Simulation summary

crystal	method	remark	work of cohesion of the perfect crystal across the grain-boundary planes [J/m²]
Σ19 (32-50)[0001] symmetric tilt grain boundary in hcp Ru	r2SCAN	not checked against measurements	7.01
Σ11 (77-1)/(-5-57)[1-10] asymmetric tilt grain boundary in diamond-cubic Si	r2SCAN	not checked against measurements	3.26
[1-210] symmetric tilt grain boundary with (20-21) boundary plane in hcp Ti	r2SCAN	not checked against measurements	4.17
(311) twin boundary in β-tin	r2SCAN	not checked against measurements	0.94
BCC Nb asymmetric tilt GB (Σ3, GB planes (774)/(558), tilt axis [1-10])	r2SCAN	not checked against measurements	5.04
the (11-24)[1-100] symmetric tilt grain boundary in hcp Hf	r2SCAN	not checked against measurements	4.40
β-Ga2O3 (311) twin boundary	r2SCAN	not checked against measurements	3.18
the Σ51 (117)[1-10] symmetric tilt grain boundary in rock-salt HfN	r2SCAN	not checked against measurements	3.83
the Σ53 (950)[001] symmetric tilt grain boundary in bcc Ta	r2SCAN	not checked against measurements	5.44
Σ9 (114)[1-10] symmetrical tilt grain boundary of face-centred cubic Ag	r2SCAN	not checked against measurements	2.15
Σ43 (335)[1-10] symmetric tilt grain boundary in diamond-cubic Ge	r2SCAN	not checked against measurements	2.37
the (40-41) twin boundary in WC-type TaN	r2SCAN	not checked against measurements	6.21
twin boundary on (31-42) in hcp Zr	r2SCAN	not checked against measurements	3.59
(103) twin boundary in monoclinic HfO2	r2SCAN	not checked against measurements	4.38
Σ9 (771)/(-5-57)[1-10] asymmetric tilt grain boundary in rock-salt TiN	r2SCAN	not checked against measurements	6.29
fcc Au Σ3 (55-7)/(-1-13) [1-10] asymmetric tilt grain boundary	r2SCAN	not checked against measurements	1.98
(331)[1-10] symmetrical tilt grain boundary in SnO2 with the rutile structure	r2SCAN	not checked against measurements	3.75
Σ73 (981)[-111] symmetric tilt grain boundary in fcc Al	r2SCAN	not checked against measurements	2.22
(212) twin boundary in rutile TiO2	r2SCAN	not checked against measurements	2.96
(55-1)/(117)[1-10] asymmetric tilt CSL boundary (Σ = 3) in B1-phase ZrN	r2SCAN	not checked against measurements	4.58
Σ73 (1 1 12)[1-10] symmetric tilt grain boundary in bcc W	r2SCAN	not checked against measurements	8.46
Fe grain boundary (bcc, Σ25, symmetric tilt, rotation axis [001], plane (710))	r2SCAN	not checked against measurements	4.83